First-principles data

- amorphous InGaZnO4, Ga atom (with a share of the trapped electrons; neighbours O at 1.92, 1.96 and 1.97 Å; nearest metal Zn at 2.46 Å; 2.87 Å from the defect) at an O vacancy holding one H (charge -1; as H on metal; the missing O was bonded to 1 In, 2 Ga and 1 Zn; nearest metals Zn at 1.8 Å, Ga at 2.2 Å, Ga at 2.4 Å, In at 2.5 Å and Ga at 2.9 Å): HSE06 on r2SCAN geometries (remark: such values missed their lab check; a learned potential made the glass; it may ionize in a larger cell; metals trap two of the electrons, and in HSE06 such forms are almost never as stable as charge +1; includes a lasting rearrangement of the glass) ⁷¹Ga C_Q -26.2 MHz, quadrupolar asymmetry parameter ηQ 0.72